Within r²SCAN, the (51-1) surface of Cu8Al2Si (C2/m) is found to have a workfunction of 4.85 eV. Sr2AuTe (10-14) (R-3m, no. 166) was studied in r²SCAN+rVV10, where its workfunction equals 2.73 eV. LiLaMg2 (111) (P4_2/mmc, no. 131) was studied in r²SCAN, where its workfunction equals 3.00 eV. Within r²SCAN, Ti4N3 (10-17) (R-3m, no. 166) is found to have a workfunction of 3.36 eV. Within r²SCAN, ScWB4 (221) (Cmmm, no. 65) is found to have a workfunction of 4.51 eV. MnNiAs (111) (Pnma, no. 62) was studied in r²SCAN, where its workfunction equals 4.49 eV. Within r²SCAN, ScGe2 (010) (Cmcm, no. 63) is found to have a workfunction of 4.89 eV. Fe2CoAs2P4 (001) (P-1, no. 2) (spin-unpolarized) was studied in r²SCAN, where its workfunction equals 5.10 eV. Zr11Sn2Te3 (010) (F222, no. 22) was studied in r²SCAN+rVV10, where its workfunction equals 3.22 eV. Within r²SCAN, V2Mn5Co2Al3 (010) (Immm, no. 71) is found to have a workfunction of 4.66 eV. Within r²SCAN, the (010) surface of FeSi3 (P21/m) (no spin) is found to have a workfunction of 4.84 eV. Within r²SCAN+rVV10, InSnBi (11-20) (P6_3/mmc, no. 194) is found to have a workfunction of 4.08 eV. TiPd3Pt4 (114) (I4/mmm, no. 139) was studied in r²SCAN, where its workfunction equals 5.23 eV. Within r²SCAN+rVV10, ThTc3C (111) (Pm-3m, no. 221) is found to have a workfunction of 4.03 eV. Sc2SnTe (10-14) (R-3m, no. 166) was studied in r²SCAN+rVV10, where its workfunction equals 4.14 eV. Ti2PTe2 (0001) (R-3m, no. 166) was studied in r²SCAN+rVV10, where its workfunction equals 5.09 eV.